Simulation summary

r2SCAN+rVV10 gives Cs2TeSe3 (P21/c) a ΔHf of -0.88 eV atom⁻¹. the Wannier-Mott model (on r2SCAN's masses and permittivity) gives Al4Sb3As (P-43m) (remark: by the Wannier-Mott model) a computed exciton binding energy included in the optical gap of 0.01 eV. PBEsol predicts that the (101̄0) surface of Sc₂InN (P6₃/mmc) has a work function of 3.54 eV. r2SCAN predicts that the (105) surface of Sc₃GeS₂ (Immm) has a work function of 3.18 eV.